Calculated properties

NaSi2 in P-3m1 by r²SCAN => B$_0$ 45 GPa